## Pb₂Cu₂Cl₇ (space group C2/m, #12)
r2SCAN+rVV10 shifted to the HSE06 gap results
refractive index at 589 nm: 1.32

## Sn₃GeO₅ (space group P2₁, #4)
r2SCAN results
rms displacement along one axis at 0 K (Sn): 0.042 Å
rms displacement along one axis at 0 K (Ge): 0.037 Å
rms displacement along one axis at 0 K (O): 0.062 Å

## YPt₂ (110) (Fd-3m) on Cu₃NbS₄ (110) (P-43m)
r2SCAN+rVV10 results
remark: this method failed a lab check: work of separation
work of separation: 1.52 J/m²

## FePt₃ (space group P6₃/mmc, #194)
r2SCAN + spin-orbit coupling results
orbital moments (spins along c, Fe): 0.083 μB
orbital moments (spins along c, Pt): 0.105 μB
orbital moments (spins along a, Fe): 0.093 μB
orbital moments (spins along a, Pt): 0.099 μB

## MgOsF₆ (space group R-3, #148), 189Os Mössbauer spectrum
r2SCAN results
quadrupole coupling (Os): 32.32 mm/s
field gradient Vzz (Os): 45.4 ×10²¹ V/m²
field gradient's asymmetry (Os): 0.14

## Nb₃Pt (110) (Pm-3n) on GeO₂ (10-11) (P3₁21)
r2SCAN+rVV10 results
interface dipole: -0.05 eV

## Pt₂ZrGe (space group Cmcm, #63)
r2SCAN results
field gradient Vzz (Pt): 8.74 ×10²¹ V/m²
field gradient's asymmetry (Pt): 0.87

## Cd₅OS₄ (space group I-4m2, #119)
GW (G0W0 from r2SCAN) results
computed least direct gap: 2.01 eV
computed band gap with spin-orbit coupling: 2.00 eV
computed least direct gap with spin-orbit coupling: 2.00 eV

## Mg₈Pt (space group I4/mmm, #139)
r2SCAN results
field gradient Vzz (Pt): 6.42 ×10²¹ V/m²
field gradient's asymmetry (Pt): 0.00

## CrRh₅Al₄ (space group P4/mmm, #123)
r2SCAN + spin-orbit coupling results
magnetic anisotropy constant: -0.0019 MJ/m³
magnetic anisotropy energy: -0.0016 meV per magnetic atom

## Ba₂AgAuSb₂ (space group P-6m2, #187)
r2SCAN+rVV10 results
field gradient Vzz (Au): 41.4 ×10²¹ V/m²
field gradient's asymmetry (Au): 0.00
quadrupole coupling size (Au): 548 MHz
highest NQR line (Au): 274 MHz

## η-Ta₂N₃
r2SCAN + spin-orbit coupling results
remark: The undoped crystal's own electrons and holes change the coefficient by 10 μV/K or more up to 10²¹ per cm³ at 300 K, up to 10²¹ at 600 K and up to 10²¹ at 900 K, and the second set's often at heavier doping and lower temperature too. Those values hang on the overlap, and on giving electrons and holes the same relaxation time. r2SCAN can close a real gap. HSE06 gives these bands no gap
undoped Seebeck coefficient (a, 900 K): -5 μV/K

## PtSn4 on ZnO(000-1)
r2SCAN results
interface energy: 1.06 J/m²

## La4PtAu (space group P21/m)
r2SCAN results
field gradient Vzz (Pt): 30.1 ×10²¹ V/m²
field gradient's asymmetry (Pt): 0.58
field gradient Vzz (Au): 29.4 ×10²¹ V/m²
field gradient's asymmetry (Au): 0.43
quadrupole coupling size (Au): 389 MHz
highest NQR line (Au): 200 MHz

## Rh (100)/Bi₂Se₃ monolayer
r2SCAN+rVV10 with HSE06 band edges results
remark: the sheet didn't stay whole; this method failed a lab check: a barrier's change between two contacts, against spectra
electron barrier: -0.63 eV

## ZrNiRu₂B (space group P4/mmm, #123)
r2SCAN + spin-orbit coupling results
orbital moments (spins along c, Zr): -0.005 μB
orbital moments (spins along c, Ni): 0.012 μB
orbital moments (spins along c, Ru): 0.011 μB
orbital moments (spins along a, Ni): 0.006 μB
orbital moments (spins along a, Ru): 0.018 μB

## Lu(OH)₂Cl (space group Pnma, #62), at 300 K
r2SCAN+rVV10 results
heat capacity weighted anharmonic linewidth percent of frequency: 1.7

## Cs2AgF6 (space group I4/mmm)
r2SCAN shifted to the HSE06 gap results
birefringence at long wavelengths: 0.041
birefringence at 589 nm: 0.093
onset of direct absorption at 1 per μm: 2.51 eV

## Y₂Co₃Al (space group R-3m, #166)
r2SCAN results
spin wave stiffness: 648 meV Å²
exchange stiffness: 10 pJ/m

## ScIr2Ga7 (space group I4/mmm)
r2SCAN results
quadrupole coupling size (Ir): 141 MHz
highest NQR line (Ir): 70.3 MHz

## RbLi₂Ga₂(BO₃)₃ (space group P2/c, #13), at 300 K
r2SCAN results
lattice thermal conductivity within one 100 nm grain (a): 1.9 W/(m K)
lattice thermal conductivity within one 100 nm grain (b): 2.2 W/(m K)
lattice thermal conductivity within one 100 nm grain (c): 1.5 W/(m K)

## NaBO2 (space group R-3c), at 300 K
r2SCAN results
heat capacity weighted anharmonic linewidth percent of frequency: 4.8

## MgScGaO₄ (space group Imma, #74), vanadium replacing magnesium, in the growth that favours it most
r2SCAN with HSE06 band edges results
formation energy with Fermi level at valence band top (charge +3): -6.51 eV
formation energy with Fermi level at valence band top (charge +2): -5.55 eV
formation energy with Fermi level at valence band top (charge +1): -3.36 eV
formation energy with Fermi level at valence band top (charge 0): 0.29 eV
formation energy with Fermi level at valence band top (charge -1): 5.77 eV

## Ag3CrCl2F6 (space group C2/m)
r2SCAN results
mean spins by Hirshfeld partitioning (Cr): 2.18 μB

## BiGaTeO₆ (space group P312, #149), magnesium replacing gallium, in the growth that favours it most
r2SCAN with HSE06 band edges results
formation energy with Fermi level in mid gap: -0.16 eV

## RbBaFeH6 (space group F-43m)
r2SCAN results
site moments (Fe): 0.86 μB

## tetragonal scheelite BiVO₄ (space group I4₁/a, #88), vanadium self-interstitial
r2SCAN with HSE06 band edges results
zero phonon line (electron capture at charge +5): 1.70 eV
relaxation energy (electron capture at charge +5): 0.64 eV
mean phonon energy (electron capture at charge +5): 66 meV
emission peak if radiative (electron capture at charge +5): 1.06 eV
emission width at 300 K (electron capture at charge +5): 0.52 eV

## GaN/Al₀.₇₅In₀.₂₅N interface on GaN(0001)
HSE06 + spin-orbit coupling results
remark: this method failed a lab check: barrier for holes
hole barrier from the first layer into the second: 0.307 eV

## Mn₂RhSe₄ (space group Cm, #8)
r2SCAN results
vibrational free energy (200 K): 2 meV/atom

## CuGaTeS (space group I2₁2₁2₁, #24)
r2SCAN results
rms displacement at 298 K (Cu, a): 0.134 Å
rms displacement at 298 K (Cu, b): 0.123 Å
rms displacement at 298 K (Cu, c): 0.124 Å
rms displacement at 298 K (Ga, a): 0.100 Å
rms displacement at 298 K (Ga, b): 0.102 Å
rms displacement at 298 K (Ga, c): 0.097 Å

## La2OSeF2 (space group R-3m), F on O's site, in the growth that favours it most
r2SCAN with HSE06 band edges results
formation energy with Fermi level at valence band top (charge +1): -2.67 eV

## CuV2Se2S2 (space group F-43m)
HSE06 results
computed band gap: 0.00 eV